DFT results

bare Ru(0001), reaction HfCpCl3 → C5H4Cl3Hf* + H* (by C-H scission; HfCpCl3 = trichloro(cyclopentadienyl)hafnium) at a full inhibitor layer of acetic acid (bound by AcOH → C2H3O2* + ½ H2; 7.6 per nm²), less one molecule per cell,, 1.57 nm² cell, gas at 10 Pa; transition-state theory on r2SCAN+rVV10 (remark: not checked against measurements; with estimated vibrations); log10 of the prefactor of the reaction from the adsorbed state in s⁻¹ at 250 °C 12.0; log10 of the first-order rate constant for reaction of the adsorbed species, in s⁻¹, at 250 °C -0.3
amorphous Ta2O5 with 4.7 OH per nm², reaction O-H* + HfCp2Me2 → O-Hf(C5H5)Me2* + CpH (HfCp2Me2 = bis(cyclopentadienyl)dimethylhafnium), 1.27 nm² cell, gas at 10 Pa; transition-state theory on r2SCAN+rVV10 (remark: this method missed its lab check on sticking probabilities; one patch of a glass that a learned potential made; the slab has a lower form; with estimated vibrations); log10 of the prefactor of the reaction from the adsorbed state in s⁻¹ at 250 °C 12.5; log10 of the first-order rate constant for reaction of the adsorbed species, in s⁻¹, at 250 °C -0.7